Calculations on ZrSc [Pmma] (3 + 3 superlattice) with r²SCAN yield an average distance d_avg from Sc to the 12 nearest atoms of 3.267 Å.
With r²SCAN, we obtain for MgScB4 [Pmmm, No. 47] (m/n superlattice, m = 1, n = 1) an average distance d_avg from Sc to the 12 nearest atoms of 2.518 Å.